First-principles data

Task: estimate the PBEsol+DMFT result for NbHfSe$_{3}$Te (No. 6).
Answer: largest local d moment surviving at long times in the paramagnet 0.338 Bohr magnetons, maximum equal-time d-shell moment 1.744 Bohr magnetons and quasiparticle mass enhancement 1/Z 1.161